DFT results

SevenNet-l3i5 (machine-learned potential) predicts that ordered Ta0.75Nb1.25Mo [I4/mmm] has a bulk modulus of 203 GPa. MACE-MPA-0+D3(BJ) (machine-learned potential) gives lanthanum orthoantimonate [C2/c] a bulk modulus of 132 GPa. GGA-PBEsol gives Pd5Ag2Cu [I4/mmm] a bulk modulus of 176 GPa. rVV10 predicts that SnTiMoS5Se [Cm] has a bulk modulus of 38 GPa. GGA-PBEsol predicts that TiMo2NbC4 [Pmm2] has a bulk modulus of 328 GPa. SevenNet-l3i5 (machine-learned potential) predicts that LaCuO2 [P63/mmc] has a bulk modulus of 106 GPa. In the lab, LaCuO2 (delafossite, rhombohedral, R-3m) shows a bulk modulus of 154 GPa (powder, high-pressure XRD). GGA-PBEsol gives CaMnSe2O8 [C2/m] a bulk modulus of 51 GPa. GGA-PBEsol predicts that In2LuAlSe4S2 [P1] has a bulk modulus of 72 GPa. PET-MAD-S 1.6 (machine-learned potential) gives LiMgZrAu [F-43m] a bulk modulus of 87 GPa. PET-MAD-S 1.6 (machine-learned potential) gives HfNb2VC4 [I4/mmm] a bulk modulus of 258 GPa. GGA-PBEsol predicts that TiNiC [P-62m] has a bulk modulus of 279 GPa. GGA-PBEsol predicts that HfIn5Pt4 [C2/m] has a bulk modulus of 132 GPa.